Compound & Symmetry & System & Theory & Remark & Maximum zone-center phonon frequency (no LO-TO splitting) [cm-1] \\
\hline
La2Fe2Al2C & C2/m & +1.6% biaxial strain in the (001) plane & HSE12s & without LO-TO splitting & 753 \\
BaMgAl & I4/mmm & - & HSE & without LO-TO splitting & 285 \\
PdNiGe & P4/nmm & +1.5% uniaxial strain along [110] & GGA-PBEsol & without LO-TO splitting & 300 \\
Hf3VC2N2 & P4mm & - & GGA-PBEsol & without LO-TO splitting & 676 \\